DFT results

Bi2O3 [Pnma, orthorhombic] | r2SCAN+rVV10 | E_f: -1.30 eV per atom; vs measured: Bi2O3 (P21/c): formation enthalpy = -137.1 kcal/mol (291 K)